Calculations on the Cu-N pair (Cu on Mo's site and interstitial N) in Mo (space group Im-3m) (108-site supercell) with DFT-r2SCAN yield a d(Cu–N) in the lowest-energy structure found of 1.92 Å.